With mBJ, we obtain for rhombohedral In2O6PbZr in R3 a direction-averaged hole mass m_h (harmonic mean) of 3.016 mₑ.
Calculations on triclinic ordered Sr2AsCl0.5Br0.5 in P-1 with OFR2 yield a direction-averaged hole mass m_h (harmonic mean) of 0.373 mₑ.
With revTPSS, we obtain for Zn2Ga3AlO8 in R-3m a direction-averaged hole mass m_h (harmonic mean) of 1.843 mₑ.
Calculations on rhombohedral Ag2I6Te in R-3 with optB88-vdW yield a direction-averaged hole mass m_h (harmonic mean) of 0.984 mₑ, a Hill shear modulus of 7.31 GPa, a Hill Young's modulus E_H of 19.25 GPa, an elastic constant C11 of 32.99 GPa and an elastic constant C12 of 14.87 GPa.
With vdW-DF3-opt2, we obtain for monoclinic Pb6STe5 in C2/m (remark: doubtful) a direction-averaged hole mass m_h (harmonic mean) of 0.173 mₑ.
Calculations on rhombohedral C4Cl3CoGeO4 in R3 (under an applied pressure of 2 GPa) with rev-vdW-DF2 (remark: doubtful) yield a direction-averaged hole mass m_h (harmonic mean) of 5.846 mₑ.
Calculations on Y2SnTe4 in Cm with GLLB-SC yield a direction-averaged hole mass m_h (harmonic mean) of 0.768 mₑ.
With mBJ, we obtain for trigonal BaO9Sr2Ti3 in P-3m1 ((0001)-plane biaxial strain: +1.6%) a direction-averaged hole mass m_h (harmonic mean) of 1.469 mₑ.